Calculated properties

DFT-PBEsol gives Hf4RhIn [P4/mmm] a bulk elastic modulus of 131 GPa.

DFT-PBEsol gives Li6SbAs [P4/nmm] (2 + 2 superlattice) a V/N of 15.8 Å³ per atom.

DFT (r2SCAN) gives Au₆Zn₂Cu [P1̄, no. 2] a V/N of 16.1 Å³ per atom.

GFN1-xTB (tight binding) predicts that w-BN [P63mc] (-2.4% uniaxial strain along [11-20]) has an E_strain of 9.676 meV per atom and a uniaxial tensile stress (negative in compression) of -22.25 GPa.

DFT (r2SCAN) gives W₂SiC [Imm2, no. 44] a V/N of 12.8 Å³ per atom.

hybrid DFT (HSE06) predicts that YOH [R3̄m, no. 166] has a V/N of 12.6 Å³ per atom.

B1WC gives BeZnSe₂ [Pna2₁, no. 33] (at 6 GPa) a calculated energy gap of 3.83 eV.

DFT (LDA) predicts that Cs₃Li₃As₂ [R3̄m, no. 166] has a wavenumber of the lowest-lying optical phonon at the Brillouin zone centre (negative if imaginary) of 37.16 cm^-1, an ε∞ (isotropic average) of 6.476 and a long-wavelength refractive index n∞ averaged over polarisation directions of 2.545.

DFT-PBEsol gives aluminum arsenide (AlAs) (+1% biaxial strain in the (111) plane) a calculated lowest direct bandgap of 1.668 eV. Measurements on unstrained AlAs (zincblende, F-43m) find a smallest direct gap of 3.14 eV (300 K, transmission).

DFT (r2SCAN) predicts that In₃Al₂Sb₂As₃ [R3m, no. 160] (-1% uniaxial strain along [1-100]) (remark: without LO-TO splitting) has a top zone-centre optical mode of 359 cm^-1.

SOGGA gives HfIr₃ [Pm3̄m, no. 221] (remark: without LO-TO splitting) a top zone-centre optical mode of 184 cm^-1.

hybrid DFT (HSE06) predicts that Mg₂OS [Pmmn, no. 59] (+0.8% biaxial strain in the (001) plane) has a calculated lowest direct bandgap of 4.388 eV.

LAK gives AlGaTe3 [Cc] (+1% biaxial strain in the (100) plane) a calculated lowest direct bandgap of 1.122 eV.

hybrid DFT (HSE06) gives Cd₅ZnO₆ [P4̄m2, no. 115] a crystallographic density Dx of 5.269 g/cm^3, a mean NN distance of 2.101 Å, a lattice parameter along the a axis of 6.150 Å, a c lattice constant of 6.029 Å and an average distance from Cd to its 4 nearest neighbors of 2.193 Å.

r²SCAN+rVV10 gives CaCo2BP [I4mm] an enthalpy of formation of -0.61 eV/atom.

hybrid DFT (HSE06) predicts that BiVO4 [I41/a] (on the lattice of InVO4) has a calculated lowest direct bandgap of 2.808 eV.